r²SCAN+rVV10 predicts that MnAu5Ag2 [I4/mmm, #139] has a volume of 17 A^3/atom.

DFT-HSE06 gives Sr2Pb2Mg2P2BiSb [Cm, #8] (at the lattice parameters of Sr2Ca2Mg2P2BiSb) a computed band gap of 0.7 eV.

HSE06+D3(BJ) predicts that SO2 [Aea2] has a computed minimum direct band gap of 4.933 eV.

LAK gives RuSe2 [P4_2/mnm, #136] (remark: doubtful: the average over energy may be far from the value at the Fermi level itself, and can even change the other way) a mean density of states in a window of roughly ±0.2 eV centred on E_F of 0.532 states/eV per atom.

optB86b-vdW gives Ru2NiAl4 [R-3m, #166] an enthalpy of formation of -0.5 eV/atom.

MS-B86bl gives MoPt3 [I4/mmm, #139] (remark: doubtful: it includes the strain energy of another functional's geometry) an enthalpy of formation of -0.3 eV/atom.

DFT-r2SCAN gives CdZnSnO4 [Pmma, #51] (ε_[001] = -3%, uniaxial) a lattice constant a of 6.262 angstrom, a cell parameter along the b axis of 3.292 angstrom, a c of 8.698 angstrom, a density ρ of 6.677 g/cm³, a mean distance to the closest neighbouring atom of 2.029 angstrom and a shortest center-to-vertex distance in the Sn coordination polyhedron of 1.969 angstrom.

SCAN gives CoIn2 [Fm-3m] (on the lattice of PdIn2) a mean density of states in a window of roughly ±0.2 eV centred on E_F of 0.388 states/eV per atom, an avg. Fermi velocity v_F of 9.564 10⁵ m/s, a spin polarisation in the vicinity of the Fermi level of -12.66 % and a maximum local spin moment of 1.912 μ_B.